Calculated properties

Calculations on the etch step (*Si)2(*SiBr)SiBr + HF(g) → (*Si)2(*SiBr)SiF + HBr(g) (HF replacing Br) on Br-terminated Si(100)-(2×1) (one Br per dimer atom) (1.18 nm² surface cell) with rev-vdW-DF2//r2SCAN+rVV10 (remark: not checked against measurements) yield an energy of adsorption before reaction (negative = favourable) of -0.18 eV, a reaction energy from separated reactants to separated products of -0.08 eV, a final-state energy relative to the separated reactants (products still adsorbed) of -0.30 eV and an E_des of the gaseous product of 0.21 eV.
With HSE06-D3(BJ)//r2SCAN+rVV10 with a CCSD(T) cluster correction, we obtain for the etch step (*O)2SiF2 + H2O(g) → (*O)SiF2(OH) + *OH (H2O breaking the Si-O back bond; once the site has reacted with 1 HF) on amorphous SiO2 with 1.4 free OH per nm² (at the Si that starts bonded to F at 1.58, F at 1.58, O at 1.59 and O at 1.60 Å, whose 1.60 Å bond breaks, 1.45 nm² cell) (remark: not checked against measurements; one patch of a glass that a learned potential made; one site of one small amorphous model; the surface is metastable, as it has a lower form) an energy of adsorption before reaction (negative = favourable) of -0.35 eV and an energy change on forming the product from the separated reactants of -0.03 eV.